r²SCAN gives La2TiN3 (Cmcm, orthorhombic) a mean atomic volume of 15.3 Å³/atom.